Computed values

| formula | space group | theory | result |
|---|---|---|---|
| Sn2Si2Ge3C | Cm | PBE | density 4.917 g/cm^3; average distance from each atom to its closest neighbor 2.293 Å; unit-cell edge length a 14.82 Å; lattice constant b 3.878 Å; lattice parameter c 6.953 Å; angle β between the conventional lattice vectors a and c 117.8 ° |
| Hf2 La1 Na1 O6 | #44 | r2SCAN | density 7.774 g/cm^3; average distance from each atom to its closest neighbor 2.129 Å; unit-cell edge length a 5.745 Å; lattice constant b 8.017 Å; lattice parameter c 5.703 Å; average distance from Hf to its 6 nearest neighbors 2.071 Å |
| B1 Ca2 Si3 | #155 | PBE | density 2.586 g/cm^3; average distance from each atom to its closest neighbor 2.364 Å; unit-cell edge length a 8.588 Å; lattice parameter c 10.57 Å; average distance from B to its 3 nearest neighbors 2.050 Å |
| Cd4 S2 Se1 Te1 | #25 | PBEsol | density 5.424 g/cm^3; average distance from each atom to its closest neighbor 2.582 Å; unit-cell edge length a 4.280 Å; lattice constant b 8.558 Å; lattice parameter c 6.021 Å; average distance from Se to its 4 nearest neighbors 2.622 Å |
| Mg3ZnSe2S2 | P4/mmm | PBEsol | density 4.068 g/cm^3; average distance from each atom to its closest neighbor 2.633 Å; unit-cell edge length a 5.266 Å; lattice parameter c 5.305 Å; average distance from S to its 6 nearest neighbors 2.639 Å; average distance from Se to its 6 nearest neighbors 2.639 Å |
| Ba2SnPbZr4O12 | Amm2 | r2SCAN | density 6.530 g/cm^3; average distance from each atom to its closest neighbor 2.163 Å; unit-cell edge length a 8.325 Å; lattice constant b 8.363 Å; lattice parameter c 8.456 Å; average distance from Pb to its 4 nearest neighbors 2.657 Å |
| Nb1 S1 Se1 | #2 | PBE+D3(BJ) | density 5.697 g/cm^3; average distance from each atom to its closest neighbor 2.505 Å; average distance from Nb to its 6 nearest neighbors 2.531 Å |
| ordered Sc$_{0.75}$In$_{0.25}$N | #221 | r2SCAN | density 5.414 g/cm^3; average distance from each atom to its closest neighbor 2.272 Å; unit-cell edge length a 4.543 Å; average distance from Sc to its 6 nearest neighbors 2.272 Å; average distance from In to its 6 nearest neighbors 2.272 Å |
| TaNb3As4P4 | Cm | PBEsol | density 7.340 g/cm^3; average distance from each atom to its closest neighbor 2.514 Å; unit-cell edge length a 9.096 Å; lattice constant b 3.308 Å; lattice parameter c 13.38 Å; angle β between the conventional lattice vectors a and c 96.98 ° |
| Tl1 Zn3 | #71 | PBEsol | density 8.979 g/cm^3; average distance from each atom to its closest neighbor 2.678 Å; unit-cell edge length a 2.865 Å; lattice constant b 5.277 Å; lattice parameter c 9.801 Å; average distance from Tl to its 12 nearest neighbors 3.072 Å |
| ordered PbSe$_{0.25}$S$_{0.75}$ | #221 | PBE | density 7.459 g/cm^3; average distance from each atom to its closest neighbor 3.034 Å; unit-cell edge length a 6.069 Å; average distance from S to its 6 nearest neighbors 3.034 Å; average distance from Se to its 6 nearest neighbors 3.034 Å |
| Ge2 Mg3 N8 Si2 Zn1 | #1 | r2SCAN | density 4.242 g/cm^3; average distance from each atom to its closest neighbor 1.847 Å; unit-cell edge length a 5.077 Å; lattice constant b 5.369 Å; lattice parameter c 6.489 Å; average distance from Zn to its 4 nearest neighbors 2.052 Å |
| Hg4 S2 Se1 Te1 | #6 | PBEsol | density 7.817 g/cm^3; average distance from each atom to its closest neighbor 2.590 Å; unit-cell edge length a 7.059 Å; lattice constant b 4.313 Å; lattice parameter c 7.488 Å; angle β between the conventional lattice vectors a and c 90.13 ° |
| Ge8 Ni1 Ti1 W2 | #6 | PBE | density 8.960 g/cm^3; average distance from each atom to its closest neighbor 2.572 Å; unit-cell edge length a 6.593 Å; lattice constant b 3.508 Å; lattice parameter c 8.486 Å; angle β between the conventional lattice vectors a and c 94.77 ° |
| ordered Li$_{2}$Se$_{0.5}$S$_{0.5}$ | #123 | PBE | density 2.297 g/cm^3; average distance from each atom to its closest neighbor 2.515 Å; average distance from S to its 8 nearest neighbors 2.506 Å; average distance from Se to its 8 nearest neighbors 2.565 Å |
| Si6 Ti6 V1 W3 | #149 | r2SCAN | density 7.372 g/cm^3; average distance from each atom to its closest neighbor 2.536 Å; unit-cell edge length a 7.371 Å; lattice parameter c 5.066 Å; average distance from V to its 8 nearest neighbors 2.555 Å; average distance from W to its 8 nearest neighbors 2.588 Å |
| CsRbAg2F6 | I422 | r2SCAN | density 5.357 g/cm^3; average distance from each atom to its closest neighbor 2.323 Å; unit-cell edge length a 6.245 Å; lattice parameter c 8.711 Å; average distance from Cs to its 12 nearest neighbors 3.109 Å; average distance from Rb to its 12 nearest neighbors 3.109 Å |
| Br6 Ir1 Mn1 | #15 | rev-vdW-DF2 | density 5.630 g/cm^3; average distance from each atom to its closest neighbor 2.477 Å; unit-cell edge length a 12.35 Å; lattice constant b 11.18 Å; lattice parameter c 6.352 Å; angle β between the conventional lattice vectors a and c 102.1 ° |
| Ca2 O6 Sn1 Ti1 | #123 | PBE | density 4.519 g/cm^3; average distance from each atom to its closest neighbor 2.129 Å; unit-cell edge length a 5.617 Å; lattice parameter c 3.991 Å; average distance from Ca to its 12 nearest neighbors 2.814 Å |
| Cd6ZnHg3Se2Te8 | C2 | r2SCAN | density 6.287 g/cm^3; average distance from each atom to its closest neighbor 2.745 Å; unit-cell edge length a 6.448 Å; lattice constant b 32.02 Å; lattice parameter c 6.447 Å; angle β between the conventional lattice vectors a and c 90.01 ° |
| LaCu3Ni2 | Cmmm | PBEsol | density 8.512 g/cm^3; average distance from each atom to its closest neighbor 2.519 Å; unit-cell edge length a 5.074 Å; lattice constant b 8.714 Å; lattice parameter c 3.944 Å; average distance from Ni to its 6 nearest neighbors 2.470 Å |
| Ba2 K1 Na3 O8 Sn2 | #1 | PBEsol | density 4.853 g/cm^3; average distance from each atom to its closest neighbor 2.231 Å; unit-cell edge length a 6.020 Å; lattice constant b 6.792 Å; lattice parameter c 7.379 Å; average distance from K to its 5 nearest neighbors 2.608 Å |
| ordered Sn$_{0.125}$Si$_{0.375}$Ge$_{0.5}$ | #215 | PBE | density 4.314 g/cm^3; average distance from each atom to its closest neighbor 2.472 Å; unit-cell edge length a 5.748 Å; average distance from Sn to its 4 nearest neighbors 2.604 Å; average distance from Si to its 4 nearest neighbors 2.453 Å |
| Ge1 S4 Sb1 Sc1 Se1 Sn1 | #156 | rVV10 | density 4.389 g/cm^3; average distance from each atom to its closest neighbor 2.728 Å; unit-cell edge length a 3.945 Å; lattice parameter c 15.87 Å; average distance from Se to its 3 nearest neighbors 2.662 Å; average distance from S to its 3 nearest neighbors 2.749 Å |